Calculations on rock-salt YSe with LDA (VWN) yield an electronic density of states near the Fermi level (within about 0.2 eV) of 0.497 states/eV per atom and an average electron speed at the Fermi level of 8.456 10⁵ m/s.
With PET-MAD-S 1.6 (machine-learned potential), we obtain for HfZr4N5 (R-3m) a bulk modulus B0 of 210 GPa.
Calculations on Ag2H6SeSO10 (P1) with r2SCAN (remark: without LO-TO splitting) yield a highest optical phonon frequency at Γ of 3490 cm^-1.
Calculations on silver copper chloride (Ag3Cu2Cl5) (C2/m) (-3% (010) biaxial strain, out-of-plane dimension fixed) with PBEsol yield a calculated minimum direct band gap of 0.654 eV.
Calculations on RuNi3Si4 (Pm) with r2SCAN yield a ΔHf of -0.53 eV per atom.
With LDA, we obtain for lithium titanium sulfide (LiTi3S6) (P-3m1) (remark: doubtful: it includes the strain energy of another functional's geometry) a ΔHf of -1.65 eV per atom.
Calculations on strontium magnesium niobium oxide (Sr3MgNb2O9) (P-3m1) (+1% axial strain in the [11-20] direction) with HSE06 (remark: doubtful: it includes the strain energy of another functional's geometry) yield an energy difference ΔE with respect to the unstrained lattice of 2.507 meV per atom.
Calculations on Be2SbI (P3m1) with LDA (remark: doubtful) yield a bulk modulus B0 of 35 GPa.